Simulation summary

According to HSE06, a Ge-for-Si substitution paired with a vanadium-for-Si substitution in 4H-silicon carbide (4H polytype, charge 0, spin 1/2, on the hexagonal site of Si and the quasi-cubic site of Si, about Cs symmetry, nucleus: C with 3 Si at 1.86 to 1.89 Å and 1 V at 1.95 Å, 1.95 Å from the atom with the most spin) has an A_iso(¹³C) of -18.6 MHz, a dipolar part of the ¹³C hyperfine interaction, (A∥ − A_iso)/2 of -0.86 MHz, a site spin magnetisation (Voronoi-cell integration) of -0.022 electrons, a s-orbital spin population in the atom's PAW sphere of -0.003 electrons and a l = 1 component of the spin population in the atom's PAW sphere of -0.021 electrons.